First-principles data

DFT-r2SCAN run on Ba2CaUO6 in P2_1/c finished: net spin moment = 0.00 Bohr magnetons per atom
r2SCAN+U run on SrCaMnO4 in I4mm finished: net spin moment = 0.00 Bohr magnetons per atom
DFT-r2SCAN run on AgCdGaTe3 in C222 finished: net spin moment = 0.00 Bohr magnetons per atom
DFT-r2SCAN run on Lu6WO12 in R-3 finished: net spin moment = 0.00 Bohr magnetons per atom
r2SCAN+U run on SrNi4O8 in R-3m finished: net spin moment = 0.00 Bohr magnetons per atom
r2SCANh run on MgZnTi2O6 in R3 finished: net spin moment = 0.00 Bohr magnetons per atom
rev-vdW-DF2 run on HgSbP in R3m finished: net spin moment = 0.00 Bohr magnetons per atom
r2SCAN+rVV10 run on CuBr2 in C2/m finished: net spin moment = 0.00 Bohr magnetons per atom
vdW-DF3-opt2 run on Ta2NbMoTe8 in Pm finished: net spin moment = 0.00 Bohr magnetons per atom
DFT-HSE06 run on wadeite-type Rb2HfSi3O9 finished: net spin moment = 0.00 Bohr magnetons per atom
DFT-r2SCAN run on ScMg8 in Cmcm finished: net spin moment = 0.00 Bohr magnetons per atom
DFT-r2SCAN run on NaAuGe3 in I4mm finished: net spin moment = 0.00 Bohr magnetons per atom
r2SCAN+rVV10 run on Ag3TiTe4 in Cmmm (remark: the magnetic order is undecided) finished: net spin moment = 0.03 Bohr magnetons per atom
r2SCAN+rVV10 run on BaCdGeSe4 in Ama2 finished: net spin moment = 0.00 Bohr magnetons per atom
DFT-r2SCAN run on Ag2AsSe3 in Imm2 finished: net spin moment = 0.00 Bohr magnetons per atom
DFT-r2SCAN run on Sr2ZnSi2O7 in P-42_1m finished: net spin moment = 0.00 Bohr magnetons per atom